Compound  Case  Functional  Remark  Result
CH₃CH₂CH₂ on Si-terminated hexagonal MoSi₂(10-11)  -  optB88-vdW//rev-vdW-DF2  the same calculation in rev-vdW-DF2 missed its lab check  formation energy (against CH4(g) and H2(g)) 1.13 eV
a-In-Ga-Zn-O (In:Ga:Zn = 2:2:1) containing an F_i defect  fluoride bridging three In atoms when the charge is -1, In–F bonds 2.12 Å, 2.18 Å and 2.60 Å long, E_F at the conduction band bottom, F chemical potential taken from ½F₂  HISS  a learned potential made the glass; not checked against measurements; one site in one model  formation energy (charge -1) -3.55 eV
peroxy linkage formed by self-trapped holes (charge state +2) in an amorphous oxide of In and Zn in the atomic ratio 1:5  on atoms within a few Å of an O site at the top of the valence band, originally bonded to Zn at 1.93 Å, Zn at 1.94 Å, Zn at 1.97 Å, Zn at 2.49 Å, Fermi level at the conduction band minimum, against the perfect film  DFT-HSE06  a learned potential made the glass; not checked against measurements, and a related check on crystals missed; one site in one model  formation energy (charge +2) 2.50 eV
O-site Cl in amorphous In-Ga mixed oxide ([In]:[Ga] = 3:1)  O site, d(O–Ga) = 1.89, 1.98 Å and d(O–In) = 2.15, 2.45 Å in the defect-free cell, E_F = E_CBM, chemical potentials from ½Cl₂ and ½O₂  HSE06 (relaxed in HSE06)  a learned potential made the glass; not checked against measurements; one site in one model; the ion has left its site, so it's more like an interstitial near a neutral vacancy; includes a lasting rearrangement of the glass  formation energy (charge -1) 5.26 eV
C₂H₅ surface species on a Mo₅Si₃(110) slab with silicon termination  -  RPBE//rev-vdW-DF2  the same calculation in rev-vdW-DF2 missed its lab check  formation energy (against CH4(g) and H2(g)) 1.32 eV
Mo(HN(CH3)2)(NH2) adsorbed on Mo/N-terminated β-Mo2N(001)  -  optB88-vdW//rev-vdW-DF2  the same calculation in rev-vdW-DF2 missed its lab check  formation energy (against Mo(s), CH4(g), NH3(g) and H2(g)) 0.63 eV
atomic Si adsorbed on Si-terminated C49-TiSi2(021) (axes a < c < b)  -  optB88-vdW//rev-vdW-DF2  the same calculation in rev-vdW-DF2 missed its lab check  formation energy (against SiH4(g) and H2(g)) -0.13 eV
Ti(HBr)(NH₂) adsorbed on the N/Ti-terminated TiN(100) surface  -  r2SCAN+rVV10//rev-vdW-DF2  the same calculation in rev-vdW-DF2 missed its lab check; some starts fell apart, so it may be short-lived  formation energy (against Ti(s), HBr(g), NH3(g) and H2(g)) -0.65 eV
interstitial O in amorphous InGaZnO4 of low density (5.53 g/cm³)  mean over sites, Fermi level at the conduction band minimum, against ½O2  DFT-r2SCAN  a learned potential made the glass; not checked against measurements, and a related check on crystals missed  formation energy (charge 0) 0.79 eV; formation energy (charge -2) -1.01 eV
Mo(CH₃)/Mo(321)  -  optB88-vdW//rev-vdW-DF2  the same calculation in rev-vdW-DF2 missed its lab check; some starts fell apart, so it may be short-lived  formation energy (against Mo(s), CH4(g) and H2(g)) 0.34 eV
interstitial molecular O₂ in amorphous gallium zinc oxide (Ga:Zn = 5:1)  void-adjacent site where it sits as triplet O₂ in charge state 0, neither O bonded to a metal, E_F at the CBM, relative to O₂ gas  DFT-HSE06  a learned potential made the glass; not checked against measurements, and a related check on crystals missed; without dispersion; one site in one model  formation energy (charge 0) 1.06 eV; formation energy (charge -1) 0.10 eV; formation energy (charge -2) -0.82 eV
SiF₃ adsorbed on the Co/Si-terminated CoSi(100) surface  -  rev-vdW-DF2  this method missed its lab check  formation energy (against HF(g), SiH4(g) and H2(g)) -4.89 eV